Calculated properties

Compound; Space group; Theory; Band gap pressure coefficient [meV/GPa]; Calculated band-gap deformation potential dE_g/d ln V [eV]; Calculated volume deformation potential of the minimum direct band gap [eV]; Bulk modulus (K) [GPa]
C11H14N2OS; P-1; r2SCAN+rVV10; -51.4; 0.56; 0.43; 10.9